Calculated properties

Compound	Space group	Case	Functional	Remark	Surface energy γ [J/m2]
Co8Al	I4/mmm	(100) surface, 11.1 Å film	DFT-HSE06	doubtful: it includes the strain energy of another functional's geometry	2.38
orthorhombic Ga5Co2La(100)	Immm	9.9 Å film	DFT-r2SCAN	-	1.38
trigonal Al2AgAu2Ca(11-20)	P-3m1	8.9 Å film	DFT-PBEsol	-	1.12
AcOH	R-3m	(10-10) surface, 6.0 Å film	HISS	doubtful: it includes the strain energy of another functional's geometry	1.16
orthorhombic Ga3As2Sb(110)	Cmc21	12.1 Å film	r2SCAN+rVV10	-	0.67
CdHgS2	Pmc21	(010) surface, 7.2 Å film	Stillinger-Weber (force field)	-	0.58
monoclinic ordered Bi2S2.5Se0.5(010)	C2/m	8.1 Å film	MS1	doubtful: it includes the strain energy of another functional's geometry	0.22
hexagonal AlV2N(11-20)	P63/mmc	5.7 Å film	DFT-HSE06	doubtful: it includes the strain energy of another functional's geometry	2.43
tetragonal PdCo3Fe4(110)	I41/amd	6.1 Å film	DFT-PBEsol	-	2.29
tetragonal Rh2MnTi(110)	P4/mmm	6.5 Å film	DFT-r2SCAN	doubtful: it includes the strain energy of another functional's geometry	2.09
tetragonal Ir8Hf(110)	I4/mmm	11.6 Å film	DFT-PBEsol	-	3.16
tetragonal ordered CoIn0.2Al0.8(110)	P4/mmm	8.0 Å film	optPBE-vdW	doubtful: it includes the strain energy of another functional's geometry	1.91